First-principles data

compound & symmetry & method & calculated band gap [eV] \\
\hline
Cs$_2$TaOBr$_5$ & I4mm, No. 107 & evGW0@PBEsol & 4.9 \\